DFT results

We ran HSE06 ΔSCF on r²SCAN geometries on a Ga atom (neighbours O at 1.88, 1.92, 1.97 and 2.05 Å; H at 1.63 Å; nearest metal Zn at 2.97 Å; 1.63 Å from the defect) at an O vacancy holding one H (charge -1; as H on metal; the missing O was bonded to 2 Ga and 1 Zn; nearest metals In at 2.0 Å, In at 2.1 Å, In at 2.4 Å, Ga at 2.8 Å and Ga at 3.5 Å) in non-crystalline InGaZnO4 (remark: not checked against measurements; a learned potential made the glass; it may ionize in a larger cell; metals trap two of the electrons, and in HSE06 such forms are almost never as stable as charge +1; without the cell's charged background, about 0.2 eV higher per unit of positive charge) and found that its Ga 2p core-level shift (CLS) from the mean Ga binding energy in the pristine film is -0.51 eV.